Computed values

PET-OMat-S (machine-learned potential) predicts that the (110) surface of TiVN2 (space group P4/mmm) (4.1 Å film) has a surface energy of 0.94 J/m2.
r²SCAN gives the ordered GaAs0.8Sb0.2 (010) surface (space group Cm) (4.1-Å-thick slab) an E_vac − E_VBM of 5.42 eV.
PBEsol predicts that a film, in (111) orientation, of CoSi2 (approximately 12 Å thick, with Ti on the outermost Si sites) has a work function of 3.02 eV.
PBE predicts that HfNiSi2 (space group Pmn21) (remark: doubtful: it includes the strain energy of another functional's geometry) has a heat of formation of -0.56 eV per atom.
PBE predicts that Al6As5P (space group P31m) has a volume per atom of 23.0 Å³ per atom.
PET-OMAD-S+D3(BJ) (machine-learned potential) gives a freestanding sheet of CdI2-type HfS2 (thickness 1 layer) a heat of formation of -1.57 eV per atom.
PBE+D3(BJ) predicts that MoReSe4 (space group Pmma) has a mean density of states in a window of roughly ±0.4 eV centred on EF of 0.382 states/eV per atom.
MS2 predicts that ordered NbWS2.5Se1.5 (space group Pm) (remark: doubtful: the average over energy may be far from the value at the Fermi level itself, and can even change the other way) has a mean density of states in a window of roughly ±0.4 eV centred on EF of 0.349 states/eV per atom.